Simulation summary

DFT (PBEsol) predicts that orthorhombic MgAgAl [Cmcm] (remark: without LO-TO splitting) has a highest phonon wavenumber at q = 0 (without LO–TO splitting) of 410 cm-1.

r2SCAN meta-GGA predicts that cubic tungsten trioxide [Pm-3m] (+3.6% (111) biaxial strain) (remark: without LO-TO splitting) has a highest phonon wavenumber at q = 0 (without LO–TO splitting) of 569 cm-1.

DFT (PBEsol) predicts that hexagonal LaRh2Zn3 [P6/mmm] (remark: without LO-TO splitting) has a highest phonon wavenumber at q = 0 (without LO–TO splitting) of 248 cm-1.

Stillinger-Weber (force field) predicts that rhombohedral CdZn3S3Se [R3m] (remark: without LO-TO splitting) has a highest phonon wavenumber at q = 0 (without LO–TO splitting) of 453 cm-1.

DFT-LDA predicts that tetragonal AgInCl4 [I-4] (remark: without LO-TO splitting) has a highest phonon wavenumber at q = 0 (without LO–TO splitting) of 315 cm-1.

PET-MAD-S 1.6 (machine-learned potential) gives Cu3Au-type TaIr3 (4 GPa) (remark: without LO-TO splitting) a highest phonon wavenumber at q = 0 (without LO–TO splitting) of 177 cm-1.

PET-MAD-S 1.6+D3(BJ) (machine-learned potential) gives HgZn2SeTe2 [Imm2] (-0.5% uniaxial strain along [010]) (remark: without LO-TO splitting) a highest phonon wavenumber at q = 0 (without LO–TO splitting) of 201 cm-1.

SevenNet-0 (machine-learned potential) gives monoclinic calcium pyroantimonate [C2/m] (remark: without LO-TO splitting) a highest phonon wavenumber at q = 0 (without LO–TO splitting) of 795 cm-1.

r2SCAN+D3(BJ) predicts that alpha-Bi2SeO5 (+3% (001) biaxial strain) (remark: without LO-TO splitting) has a highest phonon wavenumber at q = 0 (without LO–TO splitting) of 814 cm-1.

HSE12s gives tetragonal Sr3CaBr8 [I4/mmm] (remark: without LO-TO splitting) a highest phonon wavenumber at q = 0 (without LO–TO splitting) of 153 cm-1.

HSE06 hybrid DFT gives WC-type TaC [P-6m2] (+2.25% shear strain between [11-20] and [1-100]) (remark: without LO-TO splitting) a highest phonon wavenumber at q = 0 (without LO–TO splitting) of 516 cm-1.

DFT (PBEsol) gives hexagonal K2HfH6 [P-62m] ((0001) biaxial strain, ε∥ = +1.5%, ε⊥ = 0) (remark: without LO-TO splitting) a highest phonon wavenumber at q = 0 (without LO–TO splitting) of 1382 cm-1.